Computed values

Formula & Symmetry & Functional & Remark & Mixing energy relative to B2CS and B2CSe in the I-42d structure [meV per atom] \\
\hline
B4C2SeS & I-4 & AM05 & doubtful: it includes the strain energy of another functional's geometry & 13.42 \\